Calculated properties

According to MACE-MPA-0 (machine-learned potential), ordered Sn0.5Ge0.5O2 in P2_1/c has a formation energy of -1.77 eV/atom.

According to DFT-PBE, chalcopyrite MgSiN2 has a formation energy of -1.16 eV/atom.

At the DFT (LDA) level, a sheet of SnZr2HfS8 in Cm (1 layer) (remark: doubtful: it includes the strain energy of another functional's geometry) shows a formation energy of -1.40 eV/atom.

At the r2SCAN+rVV10 level, a sheet of GeSb2Se2Te2 in R3m (1 layer) (remark: doubtful: it includes the strain energy of another functional's geometry) shows a formation energy of 0.04 eV/atom.

According to DFT-PBEsol, TiHfSr2O6 in I4/m has a formation energy of -3.37 eV/atom.

At the DFT-r2SCAN level, K2NaAlAs2 in Ibam (remark: doubtful: it includes the strain energy of another functional's geometry) shows a formation energy of -0.73 eV/atom.

According to DFT-r2SCAN, CuSiO3 in Cm (remark: doubtful: it includes the strain energy of another functional's geometry) has a formation energy of -1.81 eV/atom.

According to r2SCAN+rVV10, Ni2Hf3Si3 in Cmcm has a formation energy of -0.92 eV/atom.